formula, space group, system, functional, result
ScSiGeNbO8, I-4m2, -, PBEsol, one-third of the trace of the high-frequency dielectric tensor 4.866; isotropically averaged refractive index n(λ → ∞) 2.206; signed birefringence (n_ε − n_ω) 0.076
ScCd3, P6_3/mmc, "Zr incorporated on the Sc sublattice (Zr(Sc)), substitution level 1/6", PET-OMat-S (machine-learned potential), energy of substitution 0.55 eV